First-principles data

Calculations on the gas-phase dissociative electron attachment e⁻ + Se(NMe2)(OH) → Se(OH) + NMe2⁻ with CCSD(T)//ωB97X-D3(BJ) (remark: not checked against measurements) yield a thermochemical threshold energy at 0 K of 1.81 eV.
Calculations on the gas-phase dissociative ionization e⁻ + BH3(SMe2) → BH3⁺ + Me2S + 2 e⁻ with PBE0-D3(BJ)//ωB97X-D3(BJ) (remark: not checked against measurements) yield a thermochemical threshold energy at 0 K of 12.99 eV.
With ωB97M-V//ωB97X-D3(BJ), we obtain for the gas-phase ion-pair formation e⁻ + Te(OMe) → Te⁻ + OCH3⁺ (rearranged) + e⁻ (remark: not checked against measurements) a thermochemical threshold energy at 0 K of 7.34 eV.
With CCSD(T)//ωB97X-D3(BJ), we obtain for the gas-phase dissociative electron attachment e⁻ + TeH(SMe) → Te(SMe)⁻ + H (remark: not checked against measurements) a thermochemical threshold energy at 0 K of 0.58 eV.
Calculations on the CH3CF2⁺ + CH3⁻ channel in the electron-impact ion-pair dissociation of gas-phase CH3CF2CH3 (parent molecule: 2,2-difluoropropane) with CCSD(T)//ωB97X-D3(BJ) (remark: not checked against measurements) yield a thermochemical threshold energy at 0 K of 11.79 eV.
With ωB97M-V//ωB97X-D3(BJ), we obtain for the gas-phase dissociative ionization e⁻ + Se(SiMe3) → Se + SiMe3⁺ + 2 e⁻ (remark: not checked against measurements) a thermochemical threshold energy at 0 K of 9.56 eV.
Calculations on the gas-phase ion-pair formation e⁻ + RuH(CO)4 → RuH(CO)3⁻ + CO⁺ + e⁻ with r2SCAN-D4//ωB97X-D3(BJ) (remark: not checked against measurements) yield a thermochemical threshold energy at 0 K of 13.09 eV.
Calculations on the gas-phase ion-pair formation e⁻ + HfMe(OMe) → Hf(OMe)⁺ + CH3⁻ + e⁻ with B2GP-PLYP-D3(BJ)//ωB97X-D3(BJ) (remark: not checked against measurements) yield a thermochemical threshold energy at 0 K of 9.00 eV.
Calculations on the gas-phase dissociative ionization e⁻ + InMe2(NMe3) → InMe(NMe3) + CH3⁺ + 2 e⁻ with ωB97M-V//ωB97X-D3(BJ) (remark: not checked against measurements) yield a thermochemical threshold energy at 0 K of 11.07 eV.
With PBE0-D3(BJ)//ωB97X-D3(BJ), we obtain for the gas-phase dissociative ionization e⁻ + Si(tBu)Cl3 → Si(tBu)Cl2⁺ + Cl + 2 e⁻ (remark: not checked against measurements) a thermochemical threshold energy at 0 K of 11.74 eV.
Calculations on the reaction CrI2(g) + e⁻ → CrI⁻(g) + I(g) with PBE0-D3(BJ)//ωB97X-D3(BJ) (remark: not checked against measurements; a ground state's spin is unsure) yield a thermochemical threshold energy at 0 K of 1.07 eV.
With PBE0-D3(BJ)//ωB97X-D3(BJ), we obtain for the Pt⁺ + PF3 + 2e⁻ product channel in the electron ionization of gas-phase Pt(PF3) (remark: not checked against measurements; includes a large, rough spin-orbit shift) a thermochemical threshold energy at 0 K of 11.88 eV.